{"formula": "gas-phase reaction Si(NMe2)3(OiPr) → Si(NMe2)3 + OiPr", "xc": "a collision-limit estimate on ωB97M(2)//PBE0-D3(BJ)", "remark": "not checked against measurements", "log10 of the upper-bound first-order rate constant (s⁻¹) in the high-pressure limit at 200 °C": -36.2, "log10 of the upper-bound first-order rate constant (s⁻¹) in the high-pressure limit at 300 °C": -26.2, "log10 of the upper-bound first-order rate constant (s⁻¹) in the high-pressure limit at 400 °C": -19.2}
{"formula": "the gas-phase reaction CH2F2 → CHF2 + H", "xc": "a collision-limit estimate on r2SCAN-D4//PBE0-D3(BJ)", "remark": "not checked against measurements", "log10 of the upper-bound first-order rate constant (s⁻¹) in the high-pressure limit at 200 °C": -27.0, "log10 of the upper-bound first-order rate constant (s⁻¹) in the high-pressure limit at 300 °C": -19.3, "log10 of the upper-bound first-order rate constant (s⁻¹) in the high-pressure limit at 400 °C": -13.8}
{"formula": "the gas-phase reaction InF3(NCMe) → InF3 + MeCN", "case": "NCMe: acetonitrile", "xc": "a collision-limit estimate on PBE0-D3(BJ)", "remark": "not checked against measurements", "log10 of the upper-bound first-order rate constant (s⁻¹) in the high-pressure limit at 200 °C": 5.1, "log10 of the upper-bound first-order rate constant (s⁻¹) in the high-pressure limit at 300 °C": 7.2, "log10 of the upper-bound first-order rate constant (s⁻¹) in the high-pressure limit at 400 °C": 8.6}
{"formula": "gas-phase reaction CoCp(CO)(SMe2) → CoCp(CO) + Me2S", "xc": "a collision-limit estimate on CCSD(T)//PBE0-D3(BJ)", "remark": "not checked against measurements; a ground state's spin is unsure; a large T1 diagnostic", "log10 of the upper-bound first-order rate constant (s⁻¹) in the high-pressure limit at 200 °C": 6.6, "log10 of the upper-bound first-order rate constant (s⁻¹) in the high-pressure limit at 300 °C": 8.9, "log10 of the upper-bound first-order rate constant (s⁻¹) in the high-pressure limit at 400 °C": 10.5}
{"formula": "gas-phase reaction BH2(OMe) → BH2 + OMe", "xc": "a collision-limit estimate on PBE0-D3(BJ)", "remark": "not checked against measurements", "log10 of the upper-bound first-order rate constant (s⁻¹) in the high-pressure limit at 200 °C": -44.0, "log10 of the upper-bound first-order rate constant (s⁻¹) in the high-pressure limit at 300 °C": -33.1, "log10 of the upper-bound first-order rate constant (s⁻¹) in the high-pressure limit at 400 °C": -25.4}
{"formula": "the gas-phase reaction SnMeF3 → SnMeF2 + F", "xc": "a collision-limit estimate on ωB97M-V//PBE0-D3(BJ)", "remark": "not checked against measurements", "log10 of the upper-bound first-order rate constant (s⁻¹) in the high-pressure limit at 200 °C": -34.8, "log10 of the upper-bound first-order rate constant (s⁻¹) in the high-pressure limit at 300 °C": -25.6, "log10 of the upper-bound first-order rate constant (s⁻¹) in the high-pressure limit at 400 °C": -19.2}
{"formula": "gas-phase reaction SiCl3(NHtBu) → SiCl3 + NHtBu", "xc": "a collision-limit estimate on ωB97M(2)//PBE0-D3(BJ)", "remark": "not checked against measurements", "log10 of the upper-bound first-order rate constant (s⁻¹) in the high-pressure limit at 200 °C": -29.1, "log10 of the upper-bound first-order rate constant (s⁻¹) in the high-pressure limit at 300 °C": -20.5, "log10 of the upper-bound first-order rate constant (s⁻¹) in the high-pressure limit at 400 °C": -14.4}
{"formula": "gas-phase reaction GaBr3(NHMe2) → GaBr3 + HNMe2", "xc": "a collision-limit estimate on CCSD(T)//PBE0-D3(BJ)", "remark": "not checked against measurements", "log10 of the upper-bound first-order rate constant (s⁻¹) in the high-pressure limit at 200 °C": 1.4, "log10 of the upper-bound first-order rate constant (s⁻¹) in the high-pressure limit at 300 °C": 4.4, "log10 of the upper-bound first-order rate constant (s⁻¹) in the high-pressure limit at 400 °C": 6.5}
{"formula": "the gas-phase reaction La(nacnac)3 → La(nacnac)2 + nacnac", "case": "nacnac: N,N'-dimethyl-2,4-pentanediiminato", "xc": "a collision-limit estimate on ωB97M-V//PBE0-D3(BJ)", "remark": "not checked against measurements; the functionals disagree widely", "log10 of the upper-bound first-order rate constant (s⁻¹) in the high-pressure limit at 200 °C": -30.2, "log10 of the upper-bound first-order rate constant (s⁻¹) in the high-pressure limit at 300 °C": -21.2, "log10 of the upper-bound first-order rate constant (s⁻¹) in the high-pressure limit at 400 °C": -14.9}
{"formula": "gas-phase reaction PbMe2 → PbMe + Me", "xc": "a collision-limit estimate on ωB97M-V//PBE0-D3(BJ)", "remark": "not checked against measurements; spin-orbit coupling is treated only roughly", "log10 of the upper-bound first-order rate constant (s⁻¹) in the high-pressure limit at 200 °C": -2.8, "log10 of the upper-bound first-order rate constant (s⁻¹) in the high-pressure limit at 300 °C": 0.7, "log10 of the upper-bound first-order rate constant (s⁻¹) in the high-pressure limit at 400 °C": 3.2}
{"formula": "gas-phase reaction PMe2(OtBu) → PMe2 + OtBu", "xc": "a collision-limit estimate on CCSD(T)//PBE0-D3(BJ)", "remark": "not checked against measurements", "log10 of the upper-bound first-order rate constant (s⁻¹) in the high-pressure limit at 200 °C": -20.0, "log10 of the upper-bound first-order rate constant (s⁻¹) in the high-pressure limit at 300 °C": -13.1, "log10 of the upper-bound first-order rate constant (s⁻¹) in the high-pressure limit at 400 °C": -8.2}
{"formula": "gas-phase reaction BiMe2F → BiMe2 + F", "xc": "a collision-limit estimate on CCSD(T)//PBE0-D3(BJ)", "remark": "not checked against measurements", "log10 of the upper-bound first-order rate constant (s⁻¹) in the high-pressure limit at 200 °C": -29.0, "log10 of the upper-bound first-order rate constant (s⁻¹) in the high-pressure limit at 300 °C": -21.1, "log10 of the upper-bound first-order rate constant (s⁻¹) in the high-pressure limit at 400 °C": -15.5}
{"formula": "gas-phase reaction AgCl(vtms) → AgCl + SiMe3(vinyl)", "case": "vtms: vinyltrimethylsilane", "xc": "a collision-limit estimate on PBE0-D3(BJ)", "remark": "not checked against measurements", "log10 of the upper-bound first-order rate constant (s⁻¹) in the high-pressure limit at 200 °C": 3.6, "log10 of the upper-bound first-order rate constant (s⁻¹) in the high-pressure limit at 300 °C": 6.1, "log10 of the upper-bound first-order rate constant (s⁻¹) in the high-pressure limit at 400 °C": 7.9}
{"formula": "gas-phase reaction Sn(OtBu)4 → Sn(OtBu)3 + OtBu", "xc": "a collision-limit estimate on ωB97M(2)//PBE0-D3(BJ)", "remark": "not checked against measurements", "log10 of the upper-bound first-order rate constant (s⁻¹) in the high-pressure limit at 200 °C": -16.4, "log10 of the upper-bound first-order rate constant (s⁻¹) in the high-pressure limit at 300 °C": -9.9, "log10 of the upper-bound first-order rate constant (s⁻¹) in the high-pressure limit at 400 °C": -5.3}
{"formula": "gas-phase reaction SiCl3(dmae) → SiCl3 + dmae", "case": "dmae: 2-dimethylaminoethoxo", "xc": "a collision-limit estimate on r2SCAN-D4//PBE0-D3(BJ)", "remark": "not checked against measurements", "log10 of the upper-bound first-order rate constant (s⁻¹) in the high-pressure limit at 200 °C": -27.4, "log10 of the upper-bound first-order rate constant (s⁻¹) in the high-pressure limit at 300 °C": -19.0, "log10 of the upper-bound first-order rate constant (s⁻¹) in the high-pressure limit at 400 °C": -13.1}
{"formula": "the gas-phase reaction GaCl2(dmae) → GaCl2 + dmae", "case": "dmae: 2-dimethylaminoethoxo", "xc": "a collision-limit estimate on PBE0-D3(BJ)", "remark": "not checked against measurements", "log10 of the upper-bound first-order rate constant (s⁻¹) in the high-pressure limit at 200 °C": -27.3, "log10 of the upper-bound first-order rate constant (s⁻¹) in the high-pressure limit at 300 °C": -18.9, "log10 of the upper-bound first-order rate constant (s⁻¹) in the high-pressure limit at 400 °C": -13.0}
{"formula": "gas-phase reaction Zr(allyl)Cl3 → ZrCl3 + allyl", "xc": "a collision-limit estimate on ωB97M-V//PBE0-D3(BJ)", "remark": "not checked against measurements", "log10 of the upper-bound first-order rate constant (s⁻¹) in the high-pressure limit at 200 °C": -10.4, "log10 of the upper-bound first-order rate constant (s⁻¹) in the high-pressure limit at 300 °C": -5.4, "log10 of the upper-bound first-order rate constant (s⁻¹) in the high-pressure limit at 400 °C": -1.8}
{"formula": "gas-phase reaction PbBr → Pb + Br", "xc": "a collision-limit estimate on CCSD(T)//PBE0-D3(BJ)", "remark": "not checked against measurements; spin-orbit coupling is treated only roughly", "log10 of the upper-bound first-order rate constant (s⁻¹) in the high-pressure limit at 200 °C": -14.5, "log10 of the upper-bound first-order rate constant (s⁻¹) in the high-pressure limit at 300 °C": -9.6, "log10 of the upper-bound first-order rate constant (s⁻¹) in the high-pressure limit at 400 °C": -6.1}
{"formula": "gas-phase reaction Zn(nPr)2 → Zn(nPr) + nPr", "xc": "a collision-limit estimate on ωB97M-V//PBE0-D3(BJ)", "remark": "not checked against measurements", "log10 of the upper-bound first-order rate constant (s⁻¹) in the high-pressure limit at 200 °C": -10.7, "log10 of the upper-bound first-order rate constant (s⁻¹) in the high-pressure limit at 300 °C": -5.2, "log10 of the upper-bound first-order rate constant (s⁻¹) in the high-pressure limit at 400 °C": -1.4}
{"formula": "gas-phase reaction SiHMe3 → SiHMe2 + Me", "xc": "a collision-limit estimate on ωB97M-V//PBE0-D3(BJ)", "remark": "not checked against measurements", "log10 of the upper-bound first-order rate constant (s⁻¹) in the high-pressure limit at 200 °C": -24.1, "log10 of the upper-bound first-order rate constant (s⁻¹) in the high-pressure limit at 300 °C": -16.6, "log10 of the upper-bound first-order rate constant (s⁻¹) in the high-pressure limit at 400 °C": -11.3}
{"formula": "gas-phase reaction ReCp(CO)2(NCMe) → ReCp(CO)(NCMe) + CO", "case": "NCMe: acetonitrile", "xc": "a collision-limit estimate on r2SCAN-D4//PBE0-D3(BJ)", "remark": "not checked against measurements; a ground state's spin is unsure", "log10 of the upper-bound first-order rate constant (s⁻¹) in the high-pressure limit at 200 °C": -15.0, "log10 of the upper-bound first-order rate constant (s⁻¹) in the high-pressure limit at 300 °C": -9.2, "log10 of the upper-bound first-order rate constant (s⁻¹) in the high-pressure limit at 400 °C": -5.2}
{"formula": "gas-phase reaction Co(acac)(cod) → Co(acac) + cod", "case": "acac: acetylacetonato, cod: 1,5-cyclooctadiene", "xc": "a collision-limit estimate on ωB97M(2)//PBE0-D3(BJ)", "remark": "not checked against measurements; the functionals disagree widely; a ground state's spin is unsure", "log10 of the upper-bound first-order rate constant (s⁻¹) in the high-pressure limit at 200 °C": -6.4, "log10 of the upper-bound first-order rate constant (s⁻¹) in the high-pressure limit at 300 °C": -1.9, "log10 of the upper-bound first-order rate constant (s⁻¹) in the high-pressure limit at 400 °C": 1.3}
{"formula": "gas-phase reaction NbCl4(NCO) → NbCl4 + NCO", "xc": "a collision-limit estimate on ωB97M-V//PBE0-D3(BJ)", "remark": "not checked against measurements", "log10 of the upper-bound first-order rate constant (s⁻¹) in the high-pressure limit at 200 °C": -12.6, "log10 of the upper-bound first-order rate constant (s⁻¹) in the high-pressure limit at 300 °C": -7.1, "log10 of the upper-bound first-order rate constant (s⁻¹) in the high-pressure limit at 400 °C": -3.2}
{"formula": "gas-phase reaction Ag(hfac) → Ag + hfac", "case": "hfac: hexafluoroacetylacetonato", "xc": "a collision-limit estimate on ωB97M-V//PBE0-D3(BJ)", "remark": "not checked against measurements", "log10 of the upper-bound first-order rate constant (s⁻¹) in the high-pressure limit at 200 °C": -15.3, "log10 of the upper-bound first-order rate constant (s⁻¹) in the high-pressure limit at 300 °C": -9.6, "log10 of the upper-bound first-order rate constant (s⁻¹) in the high-pressure limit at 400 °C": -5.6}
{"formula": "gas-phase reaction AlEt3(PH3) → AlEt3 + PH3", "xc": "a collision-limit estimate on CCSD(T)//PBE0-D3(BJ)", "remark": "not checked against measurements; at the collision or kT/h limit", "log10 of the upper-bound first-order rate constant (s⁻¹) in the high-pressure limit at 300 °C": 13.1, "log10 of the upper-bound first-order rate constant (s⁻¹) in the high-pressure limit at 400 °C": 13.1}
{"formula": "gas-phase reaction AlF3(NH2Me) → AlF3 + MeNH2", "xc": "a collision-limit estimate on r2SCAN-D4//PBE0-D3(BJ)", "remark": "not checked against measurements", "log10 of the upper-bound first-order rate constant (s⁻¹) in the high-pressure limit at 200 °C": -2.5, "log10 of the upper-bound first-order rate constant (s⁻¹) in the high-pressure limit at 300 °C": 1.1, "log10 of the upper-bound first-order rate constant (s⁻¹) in the high-pressure limit at 400 °C": 3.5}
{"formula": "the gas-phase reaction BF3(NH3) → BF3 + NH3", "xc": "a collision-limit estimate on CCSD(T)//PBE0-D3(BJ)", "remark": "not checked against measurements", "log10 of the upper-bound first-order rate constant (s⁻¹) in the high-pressure limit at 200 °C": 8.6, "log10 of the upper-bound first-order rate constant (s⁻¹) in the high-pressure limit at 300 °C": 10.1, "log10 of the upper-bound first-order rate constant (s⁻¹) in the high-pressure limit at 400 °C": 11.2}
{"formula": "gas-phase reaction IrBr2 → IrBr + Br", "xc": "a collision-limit estimate on ωB97M-V//PBE0-D3(BJ)", "remark": "not checked against measurements; spin-orbit coupling is treated only roughly", "log10 of the upper-bound first-order rate constant (s⁻¹) in the high-pressure limit at 200 °C": -19.1, "log10 of the upper-bound first-order rate constant (s⁻¹) in the high-pressure limit at 300 °C": -12.8, "log10 of the upper-bound first-order rate constant (s⁻¹) in the high-pressure limit at 400 °C": -8.4}
{"formula": "gas-phase reaction Hf(NH2)(NMe2)3 → Hf(NH2)(NMe2)2 + NMe2", "xc": "a collision-limit estimate on r2SCAN-D4//PBE0-D3(BJ)", "remark": "not checked against measurements", "log10 of the upper-bound first-order rate constant (s⁻¹) in the high-pressure limit at 200 °C": -20.3, "log10 of the upper-bound first-order rate constant (s⁻¹) in the high-pressure limit at 300 °C": -13.4, "log10 of the upper-bound first-order rate constant (s⁻¹) in the high-pressure limit at 400 °C": -8.5}
{"formula": "gas-phase reaction Y(OEt)3 → Y(OEt)2 + OEt", "xc": "a collision-limit estimate on ωB97M-V//PBE0-D3(BJ)", "remark": "not checked against measurements", "log10 of the upper-bound first-order rate constant (s⁻¹) in the high-pressure limit at 200 °C": -32.3, "log10 of the upper-bound first-order rate constant (s⁻¹) in the high-pressure limit at 300 °C": -23.4, "log10 of the upper-bound first-order rate constant (s⁻¹) in the high-pressure limit at 400 °C": -17.1}
{"formula": "gas-phase reaction SnMe3(hfac) → SnMe3 + hfac", "case": "hfac: hexafluoroacetylacetonato", "xc": "a collision-limit estimate on ωB97M-V//PBE0-D3(BJ)", "remark": "not checked against measurements", "log10 of the upper-bound first-order rate constant (s⁻¹) in the high-pressure limit at 200 °C": -19.4, "log10 of the upper-bound first-order rate constant (s⁻¹) in the high-pressure limit at 300 °C": -12.5, "log10 of the upper-bound first-order rate constant (s⁻¹) in the high-pressure limit at 400 °C": -7.7}
{"formula": "gas-phase reaction TiCpI3 → TiCpI2 + I", "xc": "a collision-limit estimate on PBE0-D3(BJ)", "remark": "not checked against measurements", "log10 of the upper-bound first-order rate constant (s⁻¹) in the high-pressure limit at 200 °C": -4.7, "log10 of the upper-bound first-order rate constant (s⁻¹) in the high-pressure limit at 300 °C": -0.7, "log10 of the upper-bound first-order rate constant (s⁻¹) in the high-pressure limit at 400 °C": 2.1}